Within r2SCAN, Rb3ScV2O8 [P-3m1] is found to have a formation energy of -2.77 eV/atom.

orthorhombic cerium copper scandium sulfide Ce₂CuScS₅ [Cmc2₁] was studied in r2SCAN, where its formation energy equals -2.02 eV/atom.

tetragonal intermetallic Mn₂Al₃ [I4/mmm] was studied in r2SCAN, where its reflectance (450 nm) equals 57 %, its reflectance (550 nm) equals 58 %, its reflectance (633 nm) equals 59 % and its reflectance (650 nm) equals 60 %.

ZrZnIn [Cmmm] was studied in r2SCAN, where its elastic constant (C44) equals 73.2 GPa, its elastic constant (C55) equals 87.0 GPa and its elastic constant (C66) equals 59.9 GPa.

Within HSE06, rhombohedral rubidium cerium bismuth sulfide Rb₄Ce₃BiS₈ [R-3m] is found to have a computed band gap of 3.18 eV.

Within r2SCAN, Ca2RuO4 [Cmce] is found to have a states at the Fermi level of 0.18 per eV per atom.

Within r2SCAN, orthorhombic intermetallic V₃Ir₅ [Amm2] is found to have an elastic constant (C11) of 606 GPa, an elastic constant (C12) of 161 GPa, an elastic constant (C13) of 194 GPa, an elastic constant (C22) of 603 GPa, an elastic constant (C23) of 171 GPa and an elastic constant (C33) of 547 GPa.

orthorhombic intermetallic In₂Bi [Immm] was studied in r²SCAN+rVV10, where its states at the Fermi level equals 0.50 per eV per atom.

Within r2SCAN, orthorhombic intermetallic La₃MgIn [Cmcm] is found to have a mean Bader charge (La) of 0.68 e, a mean Bader charge (Mg) of -0.33 e and a mean Bader charge (In) of -1.72 e.

Within HSE06, trigonal Ti₃TeSe₆ [P-3m1] is found to have a computed band gap of 0.00 eV.

Within r2SCAN, Sr2CaIrO6 [P21/c] is found to have a bulk modulus of 125 GPa.

cubic yttrium indium oxide Y₃In₅O₁₂ [Ia-3d] was studied in r2SCAN, where its electron effective mass equals 0.32 m_e.

MgGa6Al [P4/mmm] was studied in r2SCAN, where its quadrupole coupling size (Al) equals 2.88 MHz and its highest NQR line (Al) equals 0.865 MHz.

Within r2SCAN, orthorhombic titanium vanadium boride Ti₃V₂B₆ [Cmmm] is found to have an interband ε2 (3 eV) of 18 and an interband ε2 (5 eV) of 9.9.

Within r2SCAN, monoclinic intermetallic Au₄GaSn [C2/m] is found to have a nearest neighbours (Au–Ga) of 2.61 Å and a nearest neighbours (Au–Sn) of 2.78 Å.

Within HSE06, orthorhombic calcium thulium sulfide CaTm₂S₄ [Pnma] (remark: 4f levels left out) is found to have a computed band gap of 2.44 eV.